DFT results

With r²SCAN+U, we obtain for Mn3F8 (space group C2/m, No. 12) a mass per unit volume of 3.56 g/cm³ and a ΔE vs. competing phases of 14 meV per atom.

With r2SCAN, we obtain for CaAl2C2 (space group P-3m1) a mass per unit volume of 3.02 g/cm³ and an E_coh per atom of 5.26 eV per atom.

Calculations on Ca3Pt4Ga4 (space group I-43m, No. 217) with r2SCAN yield a mass per unit volume of 8.58 g/cm³, a ΔE vs. competing phases of 14 meV per atom, an E_coh per atom of 4.59 eV per atom and a DOS at EF of 0.27 per eV per atom.

With r2SCAN, we obtain for CaHgO2 (space group R-3m) a mass per unit volume of 6.56 g/cm³ and an E_coh per atom of 3.98 eV per atom.

Experimentally, TlAlF4 (tetragonal, P4/mmm) has a density of 6.09 g/cm³. Calculations on thallium tetrafluoroaluminate (space group C2/c, No. 15) with r2SCAN yield a mass per unit volume of 6.25 g/cm³, a ΔE vs. competing phases of -23 meV per atom and an E_coh per atom of 4.79 eV per atom.

Calculations on Hg2Cd3S4Cl2 (space group Cm, No. 8) with r²SCAN+rVV10 yield a mass per unit volume of 5.30 g/cm³, a ΔE vs. competing phases of 71 meV per atom and an E_coh per atom of 2.55 eV per atom.

With r²SCAN+rVV10, we obtain for Ba3TaTe5 (space group P-62m, No. 189) a mass per unit volume of 6.84 g/cm³, a ΔE vs. competing phases of 105 meV per atom, an E_coh per atom of 4.51 eV per atom and a DOS at EF of 0.16 per eV per atom.

With r2SCAN, we obtain for EuThF6 (space group P-6m2) a mass per unit volume of 7.53 g/cm³, a ΔE vs. competing phases of 27 meV per atom, an E_coh per atom of 5.95 eV per atom and a DOS at EF of 1.00 per eV per atom.

Calculations on GeSiF8 (space group Amm2) with r²SCAN+D4 yield a mass per unit volume of 2.81 g/cm³.

With r2SCAN, we obtain for Cs2SF6 (space group Fm-3m, No. 225) a mass per unit volume of 3.75 g/cm³, a ΔE vs. competing phases of 58 meV per atom and an E_coh per atom of 3.31 eV per atom.

As measured, NbF4 (I4/mmm) has a density of 4.01 g/cm³ (powder, directly observed density). With r²SCAN+rVV10, we obtain for niobium tetrafluoride (space group C2/m, No. 12) (no spin) a mass per unit volume of 4.39 g/cm³, an E_coh per atom of 5.16 eV per atom and a DOS at EF of 0.835 per eV per atom.

In experiments on Bi2Te3 (R-3m), the density is 7.8587 g/cm³ and the cohesive energy is 2.34 eV per atom (heats of formation). With r²SCAN+rVV10, we obtain for rhombohedral Bi2Te3 (space group R-3m) a mass per unit volume of 7.59 g/cm³, a ΔE vs. competing phases of -64 meV per atom and an E_coh per atom of 2.79 eV per atom.